Simulation summary

We ran PET-MAD-S 1.6 (machine-learned potential) on Y3Rh2PdIn3 (P-62m, #189) (remark: without LO-TO splitting) and found that its highest zone-center phonon is 180 cm-1.

When VMo2 (C2/m, #12) is calculated with GGA-PBEsol (remark: without LO-TO splitting), the highest zone-center phonon is 284 cm-1.

We ran rVV10 on Sn3TeSe8 (R-3m, #166) (remark: without LO-TO splitting) and found that its highest zone-center phonon is 222 cm-1.

We ran GGA-PBEsol on Y3Ir2AgIn3 (P-62m, #189) (remark: without LO-TO splitting) and found that its highest zone-center phonon is 180 cm-1.

We ran PET-OMAD-S+D3(BJ) (machine-learned potential) on ordered Hf0.8Zr0.2Se2 (C2/m, #12) (remark: without LO-TO splitting) and found that its highest zone-center phonon is 237 cm-1.

We ran GGA-PBEsol on Sc3ZnAl2 (P4/mmm, #123) (remark: without LO-TO splitting) and found that its highest zone-center phonon is 288 cm-1.

We ran SevenNet-l3i5 (machine-learned potential) on MgLa2HfO6 (R-3) (remark: without LO-TO splitting) and found that its highest zone-center phonon is 684 cm-1.

We ran GGA-PBEsol on YScAgCu (P4mm, #99) (remark: without LO-TO splitting) and found that its highest zone-center phonon is 207 cm-1.

When V2MoMn (Fm-3m) is calculated with PET-OMat-S (machine-learned potential) (remark: without LO-TO splitting), the highest zone-center phonon is 274 cm-1.

When RuNi5 (Pmmn, #59) is calculated with PET-OMat-S (machine-learned potential) (remark: without LO-TO splitting), the highest zone-center phonon is 271 cm-1.

We ran PET-OMat-S (machine-learned potential) on Y4AsTe3 (I4/mmm, #139) (remark: without LO-TO splitting) and found that its highest zone-center phonon is 212 cm-1.

When SrMg2Sn2 (P4/nmm, #129) is calculated with PET-OMAD-S (machine-learned potential) (remark: without LO-TO splitting), the highest zone-center phonon is 292 cm-1.

We ran MACE-MPA-0 (machine-learned potential) on LiLuS2 (I41/amd, #141) (remark: without LO-TO splitting) and found that its highest zone-center phonon is 282 cm-1.

We ran GGA-PBEsol on Ta6V7 (R-3m, #166) (remark: without LO-TO splitting) and found that its highest zone-center phonon is 353 cm-1.

We ran GGA-PBEsol on HfNb2CN2 (I4mm, #107) (remark: without LO-TO splitting) and found that its highest zone-center phonon is 675 cm-1.

When ordered In0.4Al0.6Sb (Imm2, #44) is calculated with PET-MAD-S 1.6 (machine-learned potential) (remark: without LO-TO splitting), the highest zone-center phonon is 316 cm-1.

When LuBiO4 (P2/c) is calculated with SevenNet-l3i5 (machine-learned potential) (remark: doubtful; without LO-TO splitting), the highest zone-center phonon is 607 cm-1.

We ran rVV10 on Na2ZrCl6 (R-3, #148) (remark: without LO-TO splitting) and found that its highest zone-center phonon is 305 cm-1.

We ran PET-OMat-S (machine-learned potential) on ZrTaCoSi2 (I-4m2, #119) (remark: without LO-TO splitting) and found that its highest zone-center phonon is 502 cm-1.

When WRuNi2 (I4/mmm, #139) is calculated with MACE-MPA-0 (machine-learned potential) (remark: without LO-TO splitting), the highest zone-center phonon is 213 cm-1.

We ran PET-OMat-S (machine-learned potential) on Nb2NiAl3 (P63/mmc, #194) (remark: without LO-TO splitting) and found that its highest zone-center phonon is 516 cm-1.

We ran GGA-PBEsol on LaYRuPd (F-43m, #216) (remark: without LO-TO splitting) and found that its highest zone-center phonon is 155 cm-1.

When TiTa4W5 (P4/mmm) is calculated with PET-MAD-S 1.6 (machine-learned potential) (remark: without LO-TO splitting), the highest zone-center phonon is 264 cm-1.

When Ba4TeI4 (C2/m, #12) is calculated with r²SCAN (remark: without LO-TO splitting), the highest zone-center phonon is 126 cm-1.